thermal MoSi2 ALD on Si-terminated hexagonal MoSi2(10-11) using a Mo(CO)6/Si2H6 pulse sequence (doses: 10 Pa for 2 s then 100 Pa for 10 s, with 5 s purges) was studied in a mean-field microkinetic model on r2SCAN+rVV10//rev-vdW-DF2 (worse than guessing on published processes) (remark: this model missed its lab check; the model has no sink for the precursor's carbon, so any that stays limits growth; no growth of MoSi2; that may be false, as this functional puts deposition too far uphill), where its net Mo gain per ALD cycle at a substrate temperature of 100 °C equals 0.00 atoms/nm², its net Si gain per ALD cycle at a substrate temperature of 100 °C equals 0.00 atoms/nm², its net Mo gain per ALD cycle at a substrate temperature of 200 °C equals 0.00 atoms/nm², its net Si gain per ALD cycle at a substrate temperature of 200 °C equals 0.00 atoms/nm², its net Mo gain per ALD cycle at a substrate temperature of 300 °C equals 0.00 atoms/nm² and its net Si gain per ALD cycle at a substrate temperature of 300 °C equals 0.00 atoms/nm².

thermal atomic layer deposition of Mo on Mo(111) using MoO2Cl2, O2 and H2, pulsed in that order (doses: 10 Pa for 2 s then 100 Pa for 10 s then 100 Pa for 10 s, with 5 s purges) was studied in a mean-field microkinetic model on rev-vdW-DF2 (worse than guessing on published processes) (remark: this model missed its lab check; a real surface may go on oxidising; saturation is unsure, as dense layers rebuild the surface; no growth of Mo, with solid MoO2 favoured; that may be false, as this functional puts deposition too far uphill), where its net Mo gain per ALD cycle at a substrate temperature of 100 °C equals 0.00 atoms/nm², its net Mo gain per ALD cycle at a substrate temperature of 200 °C equals 0.00 atoms/nm² and its net Mo gain per ALD cycle at a substrate temperature of 300 °C equals 0.00 atoms/nm².